First-principles data

Crystal  Space group  System  Method  Cell volume per atom [Å³ per atom]
Zn4S2SeTe  P3m1  [0001] axis strained uniaxially by +1%  SevenNet-0+D3(BJ) (machine-learned potential)  23